DFT results

Compound & System & Method & Result \\
\hline
TS of the protolysis Rh(CH$_{2}$CHCH$_{2}$)(CO)$_{2}$(g) + PH$_{3}$(g) → Rh(PH$_{2}$)(CO)$_{2}$(g) + CH$_{3}$CHCH$_{2}$(g) & singlet path, step 1 of 2 & ωB97X-D3(BJ) & imaginary frequency magnitude 281 cm^-1; Rh–H bond length (additional bond between the reactants) 1.63 Å; Mayer bond order of the extra rhodium–hydrogen bond connecting the two reactant fragments 0.54; Hirshfeld fragment charge (first reactant) 0.14 e \\
TS of the protolysis Ga(CH$_{3}$)$_{3}$(g) + CH$_{3}$CH$_{2}$OH(g) → Ga(CH$_{3}$CH$_{2}$O)(CH$_{3}$)$_{2}$(g) + CH$_{4}$(g) & singlet path & ωB97X-D3(BJ) & imaginary frequency magnitude 1375 cm^-1; Ga–H bond length (additional bond between the reactants) 1.86 Å; Mayer bond order of the extra gallium–hydrogen bond connecting the two reactant fragments 0.12; Hirshfeld fragment charge (first reactant) 0.04 e \\
the transition state of the gas-phase protolysis Sc(Me-amd)Cp2 + CH3OH → Sc(Me-amd)(CH3O)Cp + CpH & singlet path; Me-amd: N,N'-dimethylacetamidinate & ωB97X-D3(BJ) & imaginary frequency magnitude 1113 cm^-1; Hirshfeld fragment charge (first reactant) 0.07 e \\
transition state of the gas-phase abstraction Ru(Me-amd)2(CO)2 + CH3 → Ru(CH3NC(CH3)NCH2)(Me-amd)(CO)2 + CH4 & doublet path; Me-amd: N,N'-dimethylacetamidinate & ωB97X-D3(BJ) & imaginary frequency magnitude 1443 cm^-1; Hirshfeld fragment charge (first reactant) 0.04 e; net unpaired spin population on the atoms from the first reactant 0.43 \\
the transition state of the gas-phase ligand exchange GeH2(CH2CH3)2 + Zn(C2H5)2 → GeH(CH2CH3)3 + ZnH(C2H5) & singlet path & ωB97X-D3(BJ) & imaginary frequency magnitude 242 cm^-1; Ge–Zn bond length (additional bond between the reactants) 2.59 Å; Mayer bond order of the extra germanium–zinc bond connecting the two reactant fragments 0.27; Hirshfeld fragment charge (first reactant) -0.01 e \\
the transition state of the gas-phase protolysis MoHCp(CO)3 + CH3OH → MoH(CH3O)(CO)3 + CpH & singlet path & ωB97X-V & imaginary frequency magnitude 985 cm^-1; Hirshfeld fragment charge (first reactant) 0.05 e \\
gas-phase abstraction TS for Hf(CH$_{3}$O)$_{4}$ + F → Hf(CH$_{3}$O)$_{3}$(HCHO) + HF & doublet path & ωB97X-D3(BJ) & imaginary frequency magnitude 418 cm^-1; Hf–F bond length (additional bond between the reactants) 2.16 Å; Mayer bond order of the extra hafnium–fluorine bond connecting the two reactant fragments 0.48; Hirshfeld fragment charge (first reactant) 0.21 e; net unpaired spin population on the atoms from the first reactant 0.90 \\